Calculated properties

At the DFT-PBEsol level, Ga2Al6N4SbAs3 [Cm] shows a near-Fermi-level density of states (DOS, window half-width ≈ 0.4 eV) of 0.234 states/eV per atom. According to DFT (r2SCAN), a Ca_{Ba} center in Ba2Au3SnSb4 [C222] (1 in 6) has a near-Fermi-level density of states (DOS, window half-width ≈ 0.4 eV) of 0.305 states/eV per atom.